Computed values

Compound, Symmetry, Case, Functional, Result
Pd4InGaAl4 intermetallic, No. 12, at 3 GPa, PBEsol, density of states within about 0.2 eV of the Fermi level 0.252 states/eV per atom
VMo intermetallic, No. 74, -, MACE-MPA-0 (machine-learned potential), volume 15 Å³/atom